First-principles data

## Au1 In3 N4 Sr4 [No. 107]
HSE06 results
remark: doubtful: it includes the strain energy of another functional's geometry
energy relative to the composition-weighted average of SrInN and SrAuN in their P4/nmm forms: -24.85 meV per atom

## Au3 In1 N4 Sr4 [No. 107]
vdW-DF-C09 results
remark: doubtful: it includes the strain energy of another functional's geometry
energy relative to the composition-weighted average of SrInN and SrAuN in their P4/nmm forms: -28.66 meV per atom